formula & space group & case & method & remark & theoretical band gap [eV] & lab value \\
\hline
Au3Y2Si & Pmm2 & - & MS-PBEl & - & 0.00 & - \\
FeMo3 & Pm-3n & - & HISS & - & 0.00 & - \\
C4H5IN2O & P-1 & -1.5% biaxial strain in the (010) plane & HISS+SOC & - & 5.20 & - \\
TaS3 & Cmcm & - & r2SCAN+D3(BJ) & - & 0.00 & TaS3 (orthorhombic, C2221): band gap 0.14 eV (Peierls (CDW) gap, low-temperature state below 215 K, resistivity vs temperature) \\
SnAl2GaLa2 & P-6m2 & - & HSE & - & 0.00 & - \\
CsMnCl3 & Pm-3m & - & HSE & - & 5.52 & - \\
Sn3Co2 & P6_3/mmc & - & v2-sregTM & - & 0.00 & - \\
MoKRbCl4Br2 & C2 & ε_[001] = -1.2%, uniaxial & r²SCAN & doubtful: the gap is so narrow that the bands may be crossed or inverted & 0.11 & - \\
V2MoSe6 & P-1 & - & LDA & - & 0.00 & - \\
Cd5PbSe4Te2 & P3m1 & - & B3LYP & - & 1.37 & - \\
AlGaSc2N4 & I-4 & uniaxial strain ∥ [110]: +3%, transverse dimensions constant & evGW0@r2SCAN & - & 4.13 & - \\
GeI3F & Pnma & external pressure of 4.5 GPa & r2SCAN+D3(BJ) & - & 2.05 & - \\
Sc2Ca3O6 & I4/mmm & at the lattice parameters of Ca3Al2O6 & DD-r2SCANH & - & 5.64 & - \\
InAg2Au2 & C2/c & - & HSE & - & 0.00 & - \\
double perovskite TaAlSr2O6 & - & ε_[110] = +1%, uniaxial & WC & - & 3.58 & - \\
Sr3SiS & Pm-3m & - & GGA-PBEsol & - & 0.00 & - \\
Cd3CaSe2Te2 & P3m1 & - & WC & - & 0.58 & - \\
Cu3Ag2 & R-3m & - & HSEsol & - & 0.00 & - \\
C2ZnN2Se2 & C2/m & at 0.5 GPa & DSH & - & 3.31 & - \\
TeI4 & I4_1/amd & +1.2% isotropic strain within the (001) plane & HSEsol & doubtful: the step to a band edge, which was taken from another method's bands, may not hold here & 2.52 & - \\
Zn4HgTe5 & R3m & - & HSE & - & 1.29 & - \\
Tl5Br4I & C2/m & +3% biaxial strain in the (001) plane & HSE & - & 2.69 & - \\
Nb2ZrSiC4 & R3m & - & HSE & - & 0.00 & - \\
BiSrCs & P4/nmm & - & HSE & - & 1.32 & - \\